Computed values

r2SCAN run on tetragonal cesium azide finished: mean on-site interatomic force constant (IFC) for Cs = 29 N/m, mean on-site interatomic force constant (IFC) for N = 662 N/m
r2SCAN+rVV10 run on Sr5Bi3F in I4/mcm finished: average Sr vibrational frequency ωav = 101 cm^-1, average Bi vibrational frequency ωav = 68 cm^-1, average F vibrational frequency ωav = 234 cm^-1